Compound, System, Theory, Remark, Net p spin on the atom (in its PAW sphere) [electrons]
m-hafnium oxide, "Si_Hf–S_O, charge -1, spin 1/2, on the O site with 4 Hf at a mean 2.20 Å, about C1 symmetry, nucleus: O with 3 Hf at 2.04 to 2.18 Å, 4.84 Å from the atom with the most spin", HSE06, this charge is never the stable one, 0.011